r²SCAN molecular dynamics gives the recoil ejection of SiF(OH) from the surface of α-cristobalite SiO2(101) with 4.9 F per nm², then modified (added HF: 0.6 per nm²) (kick along the outward normal to the group SiF(OH) as a whole, which has 2 Si-O bonds to the surface and whose Si lies 1.47 Å below the highest atom, 1.63 nm² cell at 0 K) (remark: not checked against measurements) an estimated asymptotic outward kinetic energy of SiFO(OH) for an initial recoil energy of 17.18 eV of 0.44 eV, an estimated asymptotic outward kinetic energy of SiFO(OH) for an initial recoil energy of 18.13 eV of 1.37 eV and an estimated asymptotic outward kinetic energy of SiFO(OH) for an initial recoil energy of 19.19 eV of 2.38 eV.